La6YSe8 (Fm-3m); WC; calculated E_g 0.00 eV
tetragonal Mg2HfPb (No. 123), +6.75% shear strain between [100] and [001]; DFT-PBEsol; calculated E_g 0.00 eV
monoclinic C6H8N2 (No. 14), at 4.5 GPa; GW (G0W0 from r2SCAN); calculated E_g 4.66 eV
HI3 (P21/m), at 4.5 GPa; PBEsol+D3(BJ); calculated E_g 0.00 eV